Simulation summary

butanal adsorbed on bare Co(0001), molecular adsorption, coverage 1.19 nm⁻² by rev-vdW-DF2 -> shortest interfacial C-Co bond, adsorbate C to substrate Co 1.98 Å